Calculated properties

rev-vdW-DF2 run on monoclinic N₂O₄ finished: theoretical density = 1.91 g/cc, decomposition energy ΔEd (compound minus competing phases) = -92 meV atom⁻¹ [experiment: N2O4 (solid, Im-3): density = 1.979 g/cm³ (78 K)]
DFT-r2SCAN run on Mg2 O5 Te1 (Cmcm, orthorhombic), (1 1 0) slab finished: surface energy γ = 0.8 J m-2
DFT-r2SCAN run on As6 O12 V1 (R-3, rhombohedral) finished: theoretical density = 4.23 g/cc, decomposition energy ΔEd (compound minus competing phases) = 91 meV atom⁻¹, cohesive energy = 4.34 eV atom⁻¹, density of states at the Fermi level = 0.30 per eV per atom
DFT-HSE06 run on Sm2(CN2)3 (C2/m) (remark: 4f moments left out) finished: net magnetization = 0.0 Bohr magnetons per atom
r2SCAN+rVV10 run on radium tantalum selenide RaTaSe₃ (P6₃/mmc, hexagonal) finished: current spin polarization P (majority minus minority) = 0.00 %, √⟨v_F²⟩ = 3.99 10⁵ m/s, ωp,min over all directions = 1.34 eV, resistivity scaling figure of merit ρ0 × λ = 54.3 10⁻¹⁶ Ω m², (ρλ)_min (best transport axis) = 30.4 10⁻¹⁶ Ω m², resistivity scaling figure of merit ρ0 × λ (worst axis) = 89.5 10⁻¹⁶ Ω m²
r2SCAN+U run on Fe2 O12 Se4 Sr1 (P2/m, monoclinic) finished: shear modulus = 32 GPa, modulus of elasticity in tension = 79 GPa
DFT-r2SCAN run on gadolinium yttrium oxide Gd₃YO₆ (R-3, rhombohedral) finished: phonon mean-free-path at a normalised accumulated thermal conductivity of 0.5 at 300 K (Peierls–Boltzmann equation, r²SCAN) = 111.3 nm, relative weight of four-phonon processes in the scattering of heat-conducting phonons at 300 K (r2SCAN Boltzmann transport) = 2.6 %
DFT-r2SCAN run on lanthanum tin oxide La₂SnO₅ (Pnma, orthorhombic), (0 1 3) slab finished: E_vac − E_VBM = 5.4 eV
DFT-HSE06 run on titanium niobium oxide TiNb₃O₆ (R-3, rhombohedral) (remark: without LO-TO splitting) finished: highest phonon wavenumber at q = 0 (without LO–TO splitting) = 767 1/cm
DD-r2SCANH with spin-orbit coupling run on 2H-WS₂ (P6₃/mmc, hexagonal) finished: offset of the lowest direct gap above the band gap computed with DD-r²SCANH = 0.57 eV
r2SCAN, at 300 K with vibrations run on Cr4GeSe8 (F-43m) finished: r2SCAN volume at 300 K including vibrational effects = 22.44 Å3/atom
r2SCAN+rVV10 run on ordered Mg₀.₆Hg₀.₄Se (C2, monoclinic) finished: bulk modulus K = 51 GPa
r2SCAN+rVV10 run on La3Sb2S (Fddd), (010) surface finished: surface energy γ = 0.7 J m-2
derived from AMSET without the carriers' screening of phonons (r2SCAN's bands fitted to HSE06's, with spin-orbit coupling), and from the phonons' Boltzmann equation (r2SCAN) run on Be2 Sb4 Si1 Sn1 (I-4, tetragonal) finished: peak n-type ZT at 900 K with the lattice thermal conductivity scaled from 300 K = 0.387
DFT-r2SCAN run on Sc-Nb-Ru compound Sc₅NbRu₆ (P-3m1, trigonal) finished: √⟨v_F²⟩ = 5.67 10⁵ m/s, plasma frequency along the a axis = 5.20 eV, Drude plasma frequency for E ∥ b = 5.20 eV, ωp (E ∥ c) = 5.70 eV
Boltzmann equation in r2SCAN+rVV10 run on ZnAlPSe (R3m) finished: relative coherence contribution to the lattice thermal conductivity at 300 K (BTE, r2SCAN) = 0.00 %, anisotropy factor κ_lat(max)/κ_lat(min) at T = 300 K from the BTE with the r2SCAN meta-GGA = 1.30, lowest directional κL at 300 K (r2SCAN, phonon BTE) = 20.96 W/mK, r2SCAN Boltzmann-equation mean phonon linewidth relative to frequency at 300 K = 0.70 %, average lattice thermal conductivity at 300 K from the Boltzmann transport equation with r2SCAN = 25.13 W/mK
DFT-r2SCAN run on P1 Si2 Sr5 (I4/mcm, tetragonal) finished: enthalpy of formation = -0.7 eV atom⁻¹
DFT-r2SCAN run on Y-Co-Al compound Y₁₂Co₆Al (Im-3, cubic) finished: bulk modulus K = 52 GPa
r2SCAN's bands fitted to HSE06's (with spin-orbit coupling) run on silver cadmium aluminum selenide AgCd₂AlSe₄ (I-42m, tetragonal) finished: input bandgap (HSE06+SOC) = 1.80 eV
DFT-r2SCAN run on Y8C3N (R-3m) finished: net magnetization = 0.1 Bohr magnetons per atom
r2SCAN+rVV10 run on potassium scandium tungsten oxide KScW₂O₈ (P-3m1, trigonal) finished: enthalpy of formation = -2.7 eV atom⁻¹
r2SCAN+rVV10 run on Nb-Mo-Ru compound Nb₆MoRu (R-3m, rhombohedral), (10-10) slab finished: surface energy γ = 3.0 J m-2
DFT-r2SCAN run on erbium iron germanide ErFe₂Ge₂ (I4/mmm, tetragonal) finished: theoretical density = 8.59 g/cc, decomposition energy ΔEd (compound minus competing phases) = -31 meV atom⁻¹, density of states at the Fermi level = 0.31 per eV per atom
DFT-r2SCAN run on Ga1 N1 O2 Zn2 (P6₃mc, hexagonal) finished: mean atomic volume = 12 Å3/atom